Computed values

At the PBE0-D3(BJ)//ωB97X-D3(BJ) level, the gas-phase silylation reaction ZrCl<sub>4</sub> + Si<sub>2</sub>Cl<sub>6</sub> → Zr(SiCl<sub>3</sub>)Cl<sub>3</sub> + SiCl<sub>4</sub> (remark: not checked against measurements; an atom bridges the metal and another atom in the product) shows an enthalpy of reaction at 298 K of 100.5 kJ mol⁻¹. According to PBE0-D3(BJ)//ωB97X-D3(BJ), the gas-phase ligand exchange Hf(N(CH3)2)3Cp + Si2H6 → HfH(N(CH3)2)2Cp + CH3N(CH3)SiH2SiH3 (remark: not checked against measurements) has an enthalpy of reaction at 298 K of 46.1 kJ mol⁻¹. According to PBE0-D3(BJ)//ωB97X-D3(BJ), the gas-phase ligand exchange WO2(CH3)Cl + Al(CH3)3 → WO2(CH3)2 + Al(CH3)2Cl (remark: not checked against measurements) has an enthalpy of reaction at 298 K of -33.7 kJ mol⁻¹. According to ωB97M-V//ωB97X-D3(BJ), gas-phase protolytic ligand exchange between WBr5 and HN(CH3)2 forming W(N(CH3)2)Br4 and HBr (remark: this method missed its lab check on transition metals' reaction enthalpies; strong spin-orbit coupling is left out) has an enthalpy of reaction at 298 K of -39.7 kJ mol⁻¹, a ΔG of reaction at 100 °C and 1 bar of -33.7 kJ mol⁻¹, a ΔG of reaction at 200 °C and 1 bar of -31.8 kJ mol⁻¹, a ΔG of reaction at 300 °C and 1 bar of -30.2 kJ mol⁻¹ and a ΔG of reaction at 400 °C and 1 bar of -28.6 kJ mol⁻¹. At the PW6B95-D3(BJ)//ωB97X-D3(BJ) level, the gas-phase ligand exchange RuHCl(CO)3 + SiH4 → RuH2(CO)3 + SiH3Cl (remark: not checked against measurements) shows an enthalpy of reaction at 298 K of 8.1 kJ mol⁻¹. According to r2SCAN-D4//ωB97X-D3(BJ), the gas-phase protolysis SiBr4 + CH3CH2OH → SiBr3OCH2CH3 + HBr has an enthalpy of reaction at 298 K of -38.3 kJ mol⁻¹. At the PW6B95-D3(BJ)//ωB97X-D3(BJ) level, the gas-phase protolysis IrCl(CO)3 + CH3CH(CH3)OH → Ir(CH3CH(CH3)O)(CO)3 + HCl (remark: the same calculation in ωB97M-V missed its lab check on transition metals' reaction enthalpies) shows an enthalpy of reaction at 298 K of 87.6 kJ mol⁻¹. According to PBE0-D3(BJ)//ωB97X-D3(BJ), the gas-phase oxidative addition TaHCp2 + Cl2 → TaHCp2Cl2 (remark: the same calculation in ωB97M-V missed its lab check on transition metals' reaction enthalpies; strong spin-orbit coupling is left out) has an enthalpy of reaction at 298 K of -447.9 kJ mol⁻¹. According to r2SCAN-D4//ωB97X-D3(BJ), the addition MoO<sub>2</sub>Cl<sub>2</sub>(g) + HCOOH(g) → MoO(HCOO)(OH)Cl<sub>2</sub>(g) (remark: not checked against measurements) has an enthalpy of reaction at 298 K of -10.8 kJ mol⁻¹. According to PW6B95-D3(BJ)//ωB97X-D3(BJ), the gas-phase reaction MoO<sub>2</sub>(OH)Cl + H<sub>2</sub>O → MoO<sub>2</sub>(OH)<sub>2</sub> + HCl (remark: the same calculation in ωB97M-V missed its lab check on transition metals' reaction enthalpies) has an enthalpy of reaction at 298 K of 26.8 kJ mol⁻¹. At the PW6B95-D3(BJ)//ωB97X-D3(BJ) level, the gas-phase ligand exchange Cu(P(CH3)3)(acac) + BH3 → CuH(P(CH3)3) + BH2OC(CH3)(CHC(CH3)(O)) (acac: acetylacetonate) (remark: not checked against measurements) shows an enthalpy of reaction at 298 K of -61.7 kJ mol⁻¹. At the ωB97M-V//ωB97X-D3(BJ) level, the gas-phase reaction WF<sub>6</sub> + CH<sub>3</sub>CH<sub>2</sub>OH → W(CH<sub>3</sub>CH<sub>2</sub>O)F<sub>5</sub> + HF (remark: this method missed its lab check on transition metals' reaction enthalpies) shows an enthalpy of reaction at 298 K of -19.1 kJ mol⁻¹, a ΔG of reaction at 100 °C and 1 bar of -19.9 kJ mol⁻¹, a ΔG of reaction at 200 °C and 1 bar of -19.3 kJ mol⁻¹, a ΔG of reaction at 300 °C and 1 bar of -18.7 kJ mol⁻¹ and a ΔG of reaction at 400 °C and 1 bar of -18.1 kJ mol⁻¹. At the CCSD(T)//ωB97X-D3(BJ) level, the gas-phase ligand exchange Ti(CH3)Cl3 + AlI3 → TiCl3I + Al(CH3)I2 (remark: not checked against measurements) shows an enthalpy of reaction at 298 K of -18.2 kJ mol⁻¹. At the r2SCAN-D4//ωB97X-D3(BJ) level, the exchange reaction RuHCl<sub>3</sub>(g) + SiH<sub>4</sub>(g) → RuH<sub>2</sub>Cl<sub>2</sub>(g) + SiH<sub>3</sub>Cl(g) (remark: not checked against measurements; a ground state's spin is unsure) shows an enthalpy of reaction at 298 K of -79.2 kJ mol⁻¹. According to r2SCAN-D4//ωB97X-D3(BJ), the gas-phase ligand exchange WH2Cl3 + BH3 → WH3Cl2 + BH2Cl (remark: not checked against measurements; a structure keeps a stray imaginary mode; strong spin-orbit coupling is left out) has an enthalpy of reaction at 298 K of 8.5 kJ mol⁻¹. According to r2SCAN-D4//ωB97X-D3(BJ), the gas-phase reaction Ti(NH<sub>2</sub>)<sub>2</sub>F<sub>2</sub> + NH<sub>3</sub> → Ti(NH<sub>2</sub>)<sub>3</sub>F + HF (remark: the same calculation in ωB97M-V missed its lab check on transition metals' reaction enthalpies) has an enthalpy of reaction at 298 K of 111.2 kJ mol⁻¹.